Simulation summary

Q: What does vdW-DF3-opt2 give for the (100) surface of Au4CuGa [Cmmm] (8.3 Å film) (remark: doubtful: it includes the strain energy of another functional's geometry)?
A: The surface formation energy is 1.13 J/m^2.

Task: estimate the PBEsol result for the (110) surface plane of CaRu₂Ga₃ [Cmcm] (film thickness 12.1 Å).
Answer: surface formation energy 1.49 J/m^2